Computed values

Crystal, Symmetry, Functional, Bulk modulus [GPa], experiment
Al6BC6Sc, No. 166, r2SCAN, 168, -
Al7C3N3, No. 186, r2SCAN, 184, -
Hg2K4PoSe, No. 166, r2SCAN+rVV10, 20, -
CsIr3O6, No. 63, r2SCAN, 64, -
CsN4TaW, No. 173, r2SCAN+rVV10, 41, -
Se2SrTl2, No. 166, r2SCAN, 22, -
ScMn6Sn7, R3m, r2SCAN, 57, -
CdSnTe2, No. 166, r2SCAN, 48, -
In3Rh, No. 136, r2SCAN, 88, -
Al3Ba4FN2O17SiSr4Y4, No. 8, r2SCAN, 112, -
GeIr2Ni3SbZn4, No. 156, r2SCAN, 136, -
KN4ScZr2, No. 166, PBEsol, 150, -
AlC3Ta2Ti2 MAX phase, -, r2SCAN, 224, -
ClCu2HLa4PdSi3, No. 160, r2SCAN, 66, -
C19Sc10V10, No. 166, r2SCAN, 193, -
C3Mo2U2, No. 12, r2SCAN, 147, -
Li4Ba6Sr6Ag2Sc6Hf3O24Te6, Immm, r2SCAN, 89, -
Ag3F6Rh, No. 12, r2SCAN, 64, -
GeHf2Te2Tl, No. 194, r2SCAN+rVV10, 59, -
Al2CoNb9O48Sc9Ta3, No. 1, r2SCAN, 192, -
MgMnCr5Te8, C2/m, r2SCAN, 56, -
IrNiSi4, No. 41, r2SCAN, 190, -
SScSiY, No. 63, r2SCAN, 101, -
Co5Ge, P4/mmm, r2SCAN, 177, -
AgNpO4, No. 65, r2SCAN, 76, -
As2Ir4Si3Te3, No. 1, r2SCAN+rVV10, 154, -
ORa3Si, No. 62, r2SCAN+rVV10, 38, -
S2Sc2Te, No. 71, r2SCAN, 55, -
CsOH, Cmc21, r2SCAN, 22, -
InLi, No. 221, r2SCAN, 36, "bulk modulus 46 GPa (β-brass type, high-pressure phase, zero-pressure value from compression data)"
Bi3Br7Se, No. 156, r2SCAN, 10, -
orthorhombic platinum silicide, No. 62, r2SCAN, 188, -